## the gas-phase reaction La(dmae)3 → La(dmae)2 + dmae, dmae: 2-dimethylaminoethoxo
a collision-limit estimate on PBE0-D3(BJ) results
remark: not checked against measurements; the functionals disagree widely
upper-bound log10 k(p→∞) at 200 °C, with k in s⁻¹: -32.8
upper-bound log10 k(p→∞) at 300 °C, with k in s⁻¹: -23.4
upper-bound log10 k(p→∞) at 400 °C, with k in s⁻¹: -16.8

## gas-phase reaction BHCl2 → BCl2 + H
a collision-limit estimate on ωB97M(2)//PBE0-D3(BJ) results
remark: not checked against measurements
upper-bound log10 k(p→∞) at 200 °C, with k in s⁻¹: -31.9
upper-bound log10 k(p→∞) at 300 °C, with k in s⁻¹: -23.4
upper-bound log10 k(p→∞) at 400 °C, with k in s⁻¹: -17.4